individual nickel atom on otherwise adsorbate-free silicon (100) with rows of buckled dimers forming a p(2×2) structure, unreacted on the surface by r2SCAN+rVV10 (remark: this method missed its lab check; may include a change of the surface itself; an atom lies within the surface) -> adatom adsorption energy vs. free atom, sign chosen so that positive means bound 5.35 eV
single Cu adatom on TiN(111) with 1 ML of F occupying the sites of the next N layer, unreacted on the surface by PBEsol (remark: the same calculation in r2SCAN+rVV10 missed its lab check; the intact adatom is only metastable; an idealized termination) -> adatom adsorption energy vs. free atom, sign chosen so that positive means bound 0.16 eV